First-principles data

Calculations on monoclinic (P21/c) ZrO2 with Cr on 12.5% of the cation sites and compensating vacancies on 3.12% of the O sites (stress-free, one quasi-random Zr28Cr4O62 cell) with r2SCAN+rVV10 (remark: not checked against measurements) yield a mean optical permittivity of 4.98.

With scalar-relativistic CCSD(T), we obtain for an isolated neutral O–Sr atom pair (lowest electronic state found, relative to the separated-atom limit) (remark: not checked against measurements) an interaction energy (0.45 Å apart) of 868.7 eV, an interaction energy (0.5 Å apart) of 647.2 eV, an interaction energy (0.6 Å apart) of 377.5 eV, an interaction energy (0.7 Å apart) of 222.0 eV, an interaction energy (0.8 Å apart) of 128.7 eV and an interaction energy (0.9 Å apart) of 74.29 eV.

With HSE06 on r2SCAN geometries, we obtain for an O atom (bonded to 2 In, 1 Ga and 1 Zn; 3.01 Å from the defect) at interstitial H (charge -1; as a hydroxyl; nearest metals In at 2.6 Å, In at 2.7 Å, In at 2.7 Å, Zn at 2.8 Å and Ga at 2.9 Å) in amorphous InGaZnO_x (In/Ga/Zn molar ratio 5/1/6) (remark: such values missed their lab check; a learned potential made the glass; metals trap two of the electrons, and in HSE06 such forms are almost never as stable as charge +1; includes a lasting rearrangement of the glass) a quadrupole coupling C_Q of ¹⁷O of 3.08 MHz.

Calculations on the reaction GeCl4(g) → GeCl3* + Cl* (dissociative adsorption) at two top atoms that surface each other across a trough (bare Si and bare Si) on otherwise H-covered Si(110) (1.25 nm² cell) with rev-vdW-DF2//r2SCAN+rVV10 (remark: r2SCAN+rVV10 missed its lab check on barriers) yield an activation barrier (from the adsorbed state) of -0.09 eV, a transition-state energy (relative to the separated reactants) of -0.47 eV, a reverse barrier of 2.52 eV and an overall barrier (largest rise from any state to a later one) of 0.00 eV.

With CCSD(T)//ωB97X-D3(BJ), we obtain for the gas-phase dissociative electron attachment e⁻ + HfMeF3 → HfMeF2⁻ + F (remark: not checked against measurements) a thermochemical threshold energy at 0 K of 6.09 eV.

Calculations on the removal of one surface atom as Ag(g) on initially unpassivated silver (100) surface with bromine adsorbed to an areal density of 0.8 atoms/nm² (1.33 nm² surface cell) with rev-vdW-DF2//r2SCAN+rVV10 (remark: not checked against measurements; an upper bound) yield a removal energy (at the easiest site found, with any ligands taken from the surface) of 3.12 eV.

Calculations on the reaction [C2H2N3]* + Mo(CO)6 → [C2H2N3]Mo(CO)5* + CO at a full inhibitor layer of 1,2,4-triazole (bound by triazole + NH2* → C2H2N3* + NH3; 3.4 per nm²), less one molecule per cell, on a-Si₃N₄ with 4.3 NH₂/nm² and 4.3 NH/nm² (1.16 nm² supercell) with HSE06-D3(BJ)//r2SCAN+rVV10 (remark: not checked against measurements; its edge-sharing tetrahedra may be unusually reactive; one patch of a glass that a learned potential made; the slab has a lower form) yield a transition-state energy (relative to the separated reactants) of 0.61 eV, an activation barrier (from the adsorbed state) of 1.39 eV, a reaction energy (from the separated reactants to the adsorbed products) of -0.28 eV and a reaction energy (from the separated reactants to the separated products) of 0.01 eV.

Calculations on an interface-adjacent As vacancy in the Al₂O₃/In₀.₅Ga₀.₅As(001) heterostructure with a cation-terminated In₀.₅Ga₀.₅As surface (within the In₀.₅Ga₀.₅As layer, 4.8 Å from its lower (001) face (cation-terminated) adjoining Al₂O₃ at interface 2, first shell 2 Ga + 2 In) with HSE06 (remark: one site in one model; one charge is only metastable; the defect moves or rebonds away from this site; includes a wider rearrangement of the stack; not converged with the cell's size; this method missed its lab check; includes rebonding) yield a vertical level above valence band of In0.5Ga0.5As (charge -2 to -3) of 1.28 eV, a relaxation energy after the vertical transition (charge -2 to -3) of 0.26 eV, a vertical level above valence band of In0.5Ga0.5As (charge -3 to -2) of 0.74 eV, a relaxation energy after the vertical transition (charge -3 to -2) of 0.28 eV and a mass-weighted displacement ΔQ between the charge states (-2/-3) of 7.1 amu^½ Å.

Calculations on the gas-phase dissociation HfCl3(NMe2)⁻ → HfCl2(NMe2)⁻ + Cl with ωB97M-V//ωB97X-D3(BJ) (remark: not checked against measurements) yield a dissociation energy at 0 K of 5.07 eV.

With PBE0-D3(BJ)//ωB97X-D3(BJ), we obtain for gaseous SeF4 (name: selenium tetrafluoride) (remark: not checked against measurements) a vertical ionization energy of 12.91 eV, an adiabatic ionization energy of 12.25 eV, a vertical electron affinity of 0.54 eV and an anion vertical detachment energy of 4.42 eV.

With LDA, we obtain for anatase TiO₂:Al,Sb (4 Al and 4 Sb at Ti sites, 8-formula-unit cell) (space group P2/c, lowest-energy configuration sampled, fully relaxed at zero pressure, a ≤ b in the parent anatase frame) (remark: the same calculation in r2SCAN+rVV10 missed its lab check) a soft-mode frequency along a of 309 cm-1, a soft-mode frequency along b of 309 cm-1, a soft-mode frequency along c of 242 cm-1, a soft-mode share of the ionic permittivity along a of 0.19, a soft-mode share of the ionic permittivity along b of 0.19 and a soft-mode share of the ionic permittivity along c of 0.12.

Calculations on interstitial hydrogen in amorphous indium gallium zinc oxide (In:Ga:Zn = 3:2:1) (structure 7, 174 atoms per cell) with DD-PBE0 + transition-state theory with r2SCAN prefactors (remark: a learned potential made the glass; the activation energy is too high, to judge by measurements) yield an activation energy of the defect's diffusivity (charge +1, 100 to 400 °C) of 1.37 eV and a log10 of the diffusivity's Arrhenius prefactor in cm²/s (charge +1, 100 to 400 °C) of -0.7.